Simulation summary

CdPb₄S₃Se₂ [I4/mmm]; PET-OMat-S (machine-learned potential); volume 27.4 Å³/atom
C₆H₉FO₄ [P2₁2₁2₁], under 6 GPa pressure; AK13; calculated band gap 4.74 eV
NaCl-type lithium hydride; PBEsol; bulk modulus 38 GPa; vs lab value: bulk modulus = 32 GPa (polycrystal, 298 K, 7Li isotope, Voigt average of single-crystal constants, ultrasound)
AlLaTeSe [Pm], uniaxially strained by -0.75% along [010]; r2SCAN; energy relative to the unstrained cell 0.355 meV/atom; uniaxial stress, positive in tension -0.534 GPa
CsRbOsO4 [I-4], I-4 order with 78% unlike pairs; r2SCAN; energy of formation -1.46 eV/atom
Hf2Ni3CuGa2 [P3m1], +0.75% uniaxial strain along [0001]; r2SCAN; density of states within about 0.2 eV of the Fermi level 0.370 states/eV per atom; energy relative to the unstrained cell 0.591 meV/atom; uniaxial stress, positive in tension 1.792 GPa
RuCu₈ [I4/mmm]; HSE06; calculated band gap 0.00 eV
Cd₃STe₂ [Imm2]; GW (G0W0 from r2SCAN); calculated smallest direct gap 1.522 eV
anatase (titanium dioxide), +2.25% shear deformation between [001] and [110]; HSE06 (remark: doubtful); hole mass (harmonic mean over directions) 1.416 m_e; vs lab value: unstrained TiO2 (anatase, I41/amd): hole mass = 0.8 m_e
SnGe₂SSe₅ [Cm], biaxially strained by +1.6% in the (001) plane; rev-vdW-DF2; energy relative to the unstrained cell 4.620 meV/atom; mean in-plane stress, positive in tension 1.924 GPa
ordered NiNbSi₁.₅Ge₀.₅ [P4mm]; PBEsol; lowest optical phonon at the zone centre (negative if imaginary) 56.96 cm⁻¹
orthorhombic potassium aluminate; HSE06; calculated smallest direct gap 5.869 eV
ordered ZnSe₀.₅Te₀.₅ [R3m], ordered R3m structure with 25% unlike-atom pairs; Stillinger-Weber (force field); volume 25.6 Å³/atom
Ni₃Ir₅ [I4̄m2], biaxially strained by -0.8% in the (001) plane; PBEsol; volume 12.7 Å³/atom
zirconium pentatelluride [Cmcm], +1.5% shear deformation between [001] and [010]; SCAN+rVV10; energy relative to the unstrained cell 0.035 meV/atom; shear stress 0.015 GPa
LaTlInYSe4 [P2/m]; PET-MAD-S 1.6 (machine-learned potential); volume 30.5 Å³/atom
Ni₃CoGeSi₃ [R3], biaxially strained by -1.5% in the (0001) plane; HSE06; calculated band gap 0.00 eV
Zr4GaSi [I422], at 1.5 GPa; r2SCAN+SOC; calculated band gap 0.00 eV
GdCsS₂ [P6₃/mmc]; MACE-MPA-0 (machine-learned potential); energy of formation -1.85 eV/atom
W₃TiS₇Te [P3m1]; r2SCAN+D3(BJ); bulk modulus 57 GPa
InLi₆Ba₂ [P3̄m1]; PBEsol; energy of formation -0.10 eV/atom
CClN [Imm2]; HSE03; calculated band gap 6.59 eV
Al₅Cu₄Ir [C2/m]; PBEsol (remark: without LO-TO splitting); top optical phonon 378 cm-1
TaSe₅ [Cmcm]; rVV10; energy of formation -0.32 eV/atom
Hf6ZrTiN2 [P4/mmm], P4/mmm order with 33% unlike pairs; r2SCAN+SOC; density of states within about 0.4 eV of the Fermi level 0.808 states/eV per atom
Al₂In [I4/mmm]; PBEsol; volume 19.4 Å³/atom
Mo₁₃Nb₃ [Amm2]; PET-MAD-S 1.6 (machine-learned potential); lowest optical phonon at the zone centre (negative if imaginary) 95.68 cm⁻¹
C4H14I2CoN2O6 [P21/c]; HSE06; calculated band gap 4.25 eV
W₇Nb [P4/mmm], under 8 GPa pressure; HISS+SOC; calculated band gap 0.00 eV
ordered HfGa₀.₅Al₁.₅ [R3̄m]; PBEsol; volume 16.7 Å³/atom
Hf2ZrNi4Sb4 [I-42m]; MACE-MPA-0 (machine-learned potential); elastic constant C44 58.79 GPa; Poisson's ratio (Hill average) 0.276; longitudinal speed of sound in a polycrystal 4.779 km/s; transverse speed of sound in a polycrystal 2.658 km/s; elastic Debye temperature 323.8 K
BaOCl [C2/m]; r2SCAN; mean distance from the O site to its first shell of neighbours 1.521 Å